Simulation summary

When the reaction C-C + HBr → C-Br + H-C of one molecule with one C-C bond in hydrogenated amorphous carbon (a-C:H, 36 at.% H, C96H54 cell) (one 1.55 Å bond picked to give a low product, attacked C with 1 H + 2 C and leaving C with 1 H + 3 C at 103°/114°/117° to the bond) is calculated with PBE0-D3(BJ) on r2SCAN+rVV10 geometries (remark: the same calculation in r2SCAN+rVV10 missed its lab check on reaction energies; the glass is a bond-switching model; the molecule splits at another bond first), the reaction energy ΔE referenced to the isolated molecule and the bare glass, negative if favorable is -0.06 eV.
When Sr-Zr co-doped wurtzite GaN with 4.17% Sr and 4.17% Zr on the cation sites (fully relaxed, one Ga44Sr2Zr2N48 SQS, uniform switching through the layered hexagonal (P6_3/mmc) structure) is calculated with r2SCAN+rVV10 (remark: not checked against measurements), the energy barrier for polarization reversal is 428.3 meV per formula unit, the energy difference between the reversed and initial states at fixed dopant positions is 7.0 meV per formula unit and the ferroelectric polarization Ps along c, half of the total reversal 2P_s is 128.6 μC/cm².